First-principles data

Hf3Ni2Ge3 (hafnium nickel germanide) (space group Cmcm); r2SCAN; states at Fermi level with spin-orbit coupling 0.44 per eV per atom
HfZr5N5 (hafnium zirconium nitride) (space group C2/m); r2SCAN; mean Bader charge (Hf) 2.17 e; mean Bader charge (Zr) 1.55 e; mean Bader charge (N) -1.99 e
La3YO (lanthanum yttrium oxide) (space group Pm-3m); r2SCAN+rVV10; plasma frequency 4.00 eV; rms Fermi velocity 4.67 ×10⁵ m/s; resistivity times mean free path 15.4 ×10⁻¹⁶ Ω m²
C10H12N2O5 (space group P21); r2SCAN+rVV10; electron density of states mass 12 m_e; effective density of conduction states at 300 K 1.1e+21 per cm³; distance to the next conduction band 0.00 eV; hole mass 14 m_e; hole density of states mass 11 m_e; effective density of valence states at 300 K 9.5e+20 per cm³
SnHf4SiC2 (space group P-6m2), Sn-119 Mossbauer data; r2SCAN; isomer shift against CaSnO3 or SnO2 (Sn) 1.99 mm/s; quadrupole splitting (Sn) 2.41 mm/s; field gradient Vzz (Sn) -29.0 ×10²¹ V/m²; field gradient's asymmetry (Sn) 0.00
La2MoN4 (lanthanum molybdenum nitride) (space group P21/c); r2SCAN; r2SCAN gap without the coupling 2.19 eV
MnBaP2O7 (space group P21/c); r2SCAN+U; mean Bader basin volume (Ba) 24.0 Å³; mean Bader basin volume (Mn) 11.4 Å³; mean Bader basin volume (P) 2.8 Å³; mean Bader basin volume (O) 16.0 Å³
Ba3Fe2ZrO8 (barium iron zirconium oxide) (space group P-3m1); r2SCAN+U; gap slope with pressure -10.3 meV/GPa; theoretical gap slope with log volume 1.03 eV; theoretical least direct gap slope with log volume 0.57 eV; log moment slope with log volume 0.06; hydrostatic bulk modulus 99.9 GPa
Pd3Bi2S2 (space group I213); r2SCAN; formation energy -0.39 eV/atom
intermetallic CrNi2 (space group I4/mmm); r2SCAN; nearest neighbours (Ni–Ni) 2.46 Å; nearest neighbours (Cr–Cr) 2.50 Å
La4IrSb (space group P21/m); r2SCAN; resistivity times mean free path along worst axis 57.2 ×10⁻¹⁶ Ω m²
Ba3Sr2LaTe6 (barium strontium lanthanum telluride) (space group C2/m); r2SCAN+rVV10; formation energy -2.02 eV/atom